Computed values

1. BaPt(BO3)2 (space group R-3): DFT (r2SCAN) bulk modulus K 120 GPa
2. orthorhombic perovskite strontium zirconate(101) surface (space group Pnma): r2SCAN+rVV10 surface energy γ 1.44 J/m^2
3. PdAu7 (space group Fm-3m): DFT (r2SCAN) r2SCAN-calculated λ × mean-squared phonon energy 19 meV², ω_log (r2SCAN) 9.3 meV
4. chalcopyrite zinc germanium phosphide (space group I-42d): HSEsol, of the electrons alone, at long wavelengths linear birefringence 0.030, refractive index (RI) 3.123 [lab value: size of the birefringence 0.039 (single crystal, positive uniaxial), refractive index 3.09 (chalcopyrite)]
5. BaAuBi (space group P-6m2): r2SCAN+rVV10, with independent particles extinction coefficient k of the film at 365 nm 2.27, index of refraction of the film at 365 nm 2.66
6. Li7NbO6 (space group P1), temperature: 300: DFT (r2SCAN) r2SCAN BTE lattice thermal conductivity along c at 300 K 3.25 W/m·K
7. MoIr3 (space group P63/mmc): DFT (r2SCAN) modulus of elasticity in shear 203 GPa, Young's modulus 514 GPa
8. YPt7Si2 (space group I4/mmm): r2SCAN+rVV10 mean atomic volume 16.0 A^3/atom
9. ThAuAl2 (space group Cmcm): Ziman's formula (on r2SCAN's electron-phonon coupling, with PBEsol's spin-orbit correction) temperature coefficient of the phonon-limited resistivity at 300 K 0.360 % per K
10. YPt4Ag(100) surface (space group F-43m): r2SCAN+rVV10 surface energy γ 1.95 J/m^2
11. fcc yttrium(100) surface: DFT (r2SCAN) work function Φ 2.69 eV [lab value: Y (hcp, P63/mmc): work function 3.1 eV (polycrystal)]
12. Gd2Ni2Pb (space group Cmmm): DFT (r2SCAN) bulk modulus K 79 GPa
13. ZnGaAsS (space group R3m): Boltzmann equation in r2SCAN proportion of κ_L due to wave-like phonon tunnelling at 300 K (Boltzmann equation, r2SCAN) 0.54 %, ratio of largest to smallest principal lattice thermal conductivity at 300 K from the phonon Boltzmann equation at the r²SCAN level 1.02, κ_lat along the lowest-conductivity axis (T = 300 K, BTE, r²SCAN) 19.97 W/m·K, mean phonon Γ/ω at 300 K (r2SCAN BTE) 1.43 %, average lattice thermal conductivity at 300 K (r2SCAN) 20.3 W/m·K
14. SrZnIn2Sn (space group I4mm): DFT (r2SCAN) net spin moment 0.00 μB/atom
15. InTeS (space group P21): hybrid DFT (HSE06) calculated energy band gap 1.26 eV
16. MgSnP2 (space group I-42d): DFT (r2SCAN) calculated energy band gap 1.76 eV
17. Mg2SCl2 (space group P-3m1): r2SCAN+rVV10 thermal-conductivity-weighted median phonon mean free path at 300 K from r2SCAN BTE calculations 20.1 nm, 4ph scattering rate Γ_4ph normalised by the total rate for heat-carrying modes at 300 K (BTE with r2SCAN force constants) 6.9 %
18. Rb2HgSnSe4 (space group I-42m): DFT (r2SCAN) modulus of elasticity in shear 12 GPa, Young's modulus 30 GPa
19. CoPt3 (space group Pm-3m): r2SCAN+rVV10 max. atomic moment 2.28 μ_B, saturation magnetization 0.62 T, magnitude of the spin polarisation P at the Fermi energy 9 %, energy of the lowest non-ferromagnetic order relative to the ferromagnetic state 45 meV per magnetic atom [lab value: ordered moment 1.64 μB (Cu3Au type, for Co, atomically ordered), saturation magnetisation 0.377 T]
20. CeTh3O8 (space group R-3m): Boltzmann equation in r2SCAN proportion of κ_L due to wave-like phonon tunnelling at 300 K (Boltzmann equation, r2SCAN) 8.66 %, ratio of largest to smallest principal lattice thermal conductivity at 300 K from the phonon Boltzmann equation at the r²SCAN level 1.12, κ_lat along the lowest-conductivity axis (T = 300 K, BTE, r²SCAN) 9.32 W/m·K, mean phonon Γ/ω at 300 K (r2SCAN BTE) 2.17 %, r2SCAN BTE lattice thermal conductivity at 300 K, averaged over x, y and z 10.08 W/m·K, direction-averaged κ_L (r2SCAN, 300 K, 20 nm grains) 5.19 W/m·K
21. MgZn7O8 (space group P3m1): hybrid DFT (HSE06) BTE-calculated a-axis lattice thermal conductivity κ_L at T = 300 K at the HSE06 level 33.26 W/m·K, lattice thermal conductivity κ_b at 300 K from HSE06 BTE calculations 33.26 W/m·K, lattice thermal conductivity along the c axis at 300 K (BTE, HSE06) 37.25 W/m·K, phonon mean free path at which the normalized cumulative κ_L reaches 0.5 (BTE with HSE06, T = 300 K) 205.3 nm, orientation-averaged phonon thermal conductivity at 300 K excluding phonon-isotope scattering (BTE with the HSE06 hybrid functional) 37.24 W/m·K, four-phonon scattering fraction for heat-carrying phonons at 300 K (BTE, HSE06) 9.0 %
22. In4AsP3 (space group I-42m), temperature: 300: Boltzmann equation in r2SCAN+rVV10 isotropically averaged lattice contribution to the thermal conductivity at 300 K (vdW-corrected r2SCAN) 40.0 W/m·K, κ_lat along the lowest-conductivity axis (T = 300 K, BTE, r²SCAN) 39.28 W/m·K, ratio of largest to smallest principal lattice thermal conductivity at 300 K from the phonon Boltzmann equation at the r²SCAN level 1.03, mean phonon Γ/ω at 300 K (r2SCAN BTE) 0.62 %, proportion of κ_L due to wave-like phonon tunnelling at 300 K (Boltzmann equation, r2SCAN) 0.30 %
23. YMoN2 (space group Pnma): DFT (r2SCAN) heat of formation -1.31 eV/atom
24. BaZnPb (space group P63/mmc): vdW-DF3-opt2 calculated energy band gap 0.00 eV
25. Ag3TaTe4 (space group P-43m): r2SCAN+rVV10 mean atomic volume 32.0 A^3/atom
26. α-strontium cyanamide (space group Pnma): hybrid DFT (HSE06) calculated energy band gap 4.84 eV
27. Pr3In2Sn3 (space group Cmcm): DFT (r2SCAN) bulk modulus K 61 GPa
28. Sc5Pt4Ge6 (space group Immm): DFT (r2SCAN) calculated density 9.11 g cm⁻³, ΔE vs. competing phases 36 meV/atom, cohesive energy per atom 5.41 eV/atom, D(E_F) 0.27 per eV per atom
29. TiNb3O6 (space group R-3): the Bethe-Salpeter equation for an X-ray absorption spectrum (on r2SCAN's bands) (remark: at one of O's 2 sites) BSE absorption cross-section at the first O K-edge peak 1.12 Mb
30. Cu2InAlS4 (space group I-4), temperature: 300: hybrid DFT (HSE06) highest principal lattice thermal conductivity at 300 K from the Peierls–Boltzmann equation with the HSE06 hybrid functional 6.03 W/m·K, orientation-averaged phonon thermal conductivity at 300 K excluding phonon-isotope scattering (BTE with the HSE06 hybrid functional) 6.02 W/m·K, four-phonon scattering fraction for heat-carrying phonons at 300 K (BTE, HSE06) 15.0 %, phonon mean free path at which the normalized cumulative κ_L reaches 0.5 (BTE with HSE06, T = 300 K) 175.3 nm, BTE-calculated a-axis lattice thermal conductivity κ_L at T = 300 K at the HSE06 level 5.98 W/m·K, lattice thermal conductivity κ_b at 300 K from HSE06 BTE calculations 5.98 W/m·K
31. Mg2ZnAl3 (space group P63/mmc): DFT (r2SCAN) heat of formation -0.04 eV/atom
32. Sn2Te5 (space group C2/m): DFT (r2SCAN) calculated density 6.15 g cm⁻³, ΔE vs. competing phases 33 meV/atom, cohesive energy per atom 2.68 eV/atom, D(E_F) 0.20 per eV per atom